Simulation summary

eta2-CuAl by TPSS → density of states within about 0.2 eV of the Fermi level 0.205 states/eV per atom
Nb2AlLiO6 (Pmm2, No. 25) by AM05 → density of states within about 0.2 eV of the Fermi level 0.401 states/eV per atom